Computed values

KSbF6(001) slab [Fm-3m], 13.6 Å slab by DFT (r2SCAN) (remark: doubtful: it includes the strain energy of another functional's geometry) → surface energy σ 0.09 J/m²
In2AlN3(11-20) slab [P-3m1], 7.9 Å slab by r2SCAN+D4 → calculated energy band gap 0.00 eV
Sc5Ge2Te2 [Cmce], germanium-site silicon, 1-in-8 replacement by DFT (r2SCAN) → substitution energy 0.17 eV
Te [P3121], (0001) surface, 9.9 Å film by DFT (PBEsol) → work function Φ 4.41 eV [expt.: Te (A8, P3121): work function 4.76 eV (photoelectric)]
Mg2Pt9Sn [P4/mmm], neutral Pt vacancy (site 1 of 4), 24-atom cell, from the pure elements by PET-MAD-S 1.6 (machine-learned potential) → defect formation enthalpy ΔHf 0.76 eV
Li2Cd2Ti [P4/m] by DFT (PBEsol) → density 5.460 g/cc, ⟨dNN⟩ 2.754 Å, lattice constant a 7.579 Å, c-axis lattice parameter 3.034 Å, avg. distance from Ti to its 12 NNs 3.025 Å
wolframite InNbO4, indium-site molybdenum, 1-in-4 replacement by r2SCAN+rVV10 → calculated maximum bandgap in the neighbourhood of the Fermi energy 2.156 eV, calculated electronic gap between occupied and empty levels 1.192 eV
Ba3Sr2Al5Sn [P-6m2], neutral tin antisite on the aluminum site (4-fold site), calculated in a cell of 33 atoms by DFT (r2SCAN) → D(E) averaged from about 0.4 eV below to about 0.4 eV above EF 0.384 states/eV per atom
In3Ga2Al3As8 [Cm], gallium-site tin (site 1 of 2), 1-in-6 replacement by DFT (PBEsol) → calculated electronic gap between occupied and empty levels 0.000 eV
Sc2SnO2(100) slab [I4/mmm], 5.3 Å slab by DFT-LDA → work function Φ 3.80 eV
La3SnO2 [I4/mmm], oxygen-site hydrogen, 1-in-10 replacement by MACE-MPA-0 (machine-learned potential) → substitution energy 5.18 eV
InGaAl4P6 [P3m1], neutral missing aluminum atom (site 4 of 4), calculated in a cell of 48 atoms by RS-DDH (remark: doubtful: the moment doesn't fit the electron count, so bands are partly filled on this k-mesh) → calculated maximum bandgap in the neighbourhood of the Fermi energy 0.872 eV, calculated electronic gap between occupied and empty levels 0.000 eV, total spin magnetic moment of the cell 1.5 Bohr magnetons, max. atomic spin moment ms 0.291 Bohr magnetons